crystal	space group	system	functional	remark	result
rutile TiO2	P42/mnm	Al on Ti's site, net spin 2 μB at charge +1 and 1 μB at charge 0	DD-r2SCAN	the carrier changes its orbital on the way; depends on the cell's size; from an extrapolated curve; such barriers missed their lab check, and real ones can be far lower	classical electron-capture energy barrier from the crossing of the configuration-coordinate curves, initial charge +1 0.57 eV; Marcus barrier height for electron trapping at the defect with charge +1 0.62 eV
zincblende gallium phosphide	-	rhodium atom occupying a gallium lattice site, net spin 2 μB at charge 0 and 3 μB at charge -1, in a metastable form at charge 0	r2SCAN	from an extrapolated curve; such barriers missed their lab check, and real ones can be far lower	E_b,p (classical, CC diagram, q = -1 before capture) 0.78 eV
InGaZnO4	P2/m	Al on Zn's site next to a vacancy of Zn, with its cations ordered, net spin 1 μB at charge 0 and 0 μB at charge -1	HSE06	one charge is never the lowest (negative U); the carrier changes its orbital on the way; from an extrapolated curve; such barriers missed their lab check, and real ones can be far lower	E_b,p (classical, CC diagram, q = -1 before capture) 0.01 eV
alpha-Al2O3	R-3c	Bi on Al's site, net spin 0 μB at charge +2 and 1 μB at charge +1	r2SCAN	such barriers missed their lab check, and real ones can be far lower	E_b,p (classical, CC diagram, q = +1 before capture) 0.06 eV; Marcus hole-capture barrier, q = +1 0.02 eV
rocksalt magnesium oxide	-	osmium atom occupying a magnesium lattice site, net spin 1 μB at charge +1 and 0 μB at charge 0	HISS	the carrier changes its orbital on the way; from an extrapolated curve; such barriers missed their lab check, and real ones can be far lower	E_b,p (classical, CC diagram, q = 0 before capture) 1.68 eV
wurtzite AlN	P63mc	Tc on Al's site, net spin 4 μB at charge 0 and 5 μB at charge -1, in a metastable form at charge 0	HISS	such barriers missed their lab check, and real ones can be far lower	classical electron-capture energy barrier from the crossing of the configuration-coordinate curves, initial charge 0 0.77 eV; Marcus barrier height for electron trapping at the defect with charge 0 0.79 eV; Marcus hole-capture barrier, q = -1 2.11 eV
zincblende gallium arsenide	-	tantalum atom occupying a gallium lattice site, net spin 0 μB at charge +2 and 1 μB at charge +1	HSE06	such barriers missed their lab check, and real ones can be far lower	E_b,p (classical, CC diagram, q = +1 before capture) 0.00 eV; Marcus hole-capture barrier, q = +1 0.00 eV
beta-Ga2O3	C2/m	Ti on Ga's site next to interstitial H, on the Ga site with 6 O neighbours at a mean 2.00 Å, net spin 0 μB at charge +2 and 1 μB at charge +1, in a metastable form at charge +1	HISS	the pair isn't bound at some charges; such barriers missed their lab check, and real ones can be far lower	classical electron-capture energy barrier from the crossing of the configuration-coordinate curves, initial charge +2 0.13 eV; Marcus barrier height for electron trapping at the defect with charge +2 0.14 eV
hexagonal La2O3	P-3m1	N on O's site, net spin 2 μB at charge +3 and 1 μB at charge +2	r2SCAN	one charge is never the lowest (negative U); from an extrapolated curve; such barriers missed their lab check, and real ones can be far lower	classical electron-capture energy barrier from the crossing of the configuration-coordinate curves, initial charge +3 1.17 eV
diamond cubic silicon	-	defect pair of substitutional gallium and substitutional tin, net spin 0 μB at charge +1 and 1 μB at charge 0	HSE06	one charge would lose its carrier to a band; such barriers missed their lab check, and real ones can be far lower	E_b,p (classical, CC diagram, q = 0 before capture) 0.11 eV
rhombohedral lanthanum aluminate	-	antimony atom occupying an aluminum lattice site, net spin 0 μB at charge +2 and 1 μB at charge +1	r2SCAN	one charge is never the lowest (negative U); such barriers missed their lab check, and real ones can be far lower	E_b,p (classical, CC diagram, q = +1 before capture) 1.35 eV
zincblende aluminum arsenide	F4̄3m	chromium atom occupying an aluminum lattice site, net spin 3 μB at charge 0 and 4 μB at charge -1	r2SCAN	from an extrapolated curve; such barriers missed their lab check, and real ones can be far lower	classical electron-capture energy barrier from the crossing of the configuration-coordinate curves, initial charge 0 0.55 eV; E_b,p (classical, CC diagram, q = -1 before capture) 1.12 eV